First-principles data

1. W₂Ti in Fd-3m, neutral titanium antisite on the tungsten site (TiW), periodic cell with 24 atoms: mBEEF density of states within about 0.4 eV of the Fermi level 0.617 states/eV per atom
2. Ga₃Zn₆Sr₂ in P-62m: HSE06 density of states within about 0.4 eV of the Fermi level 0.348 states/eV per atom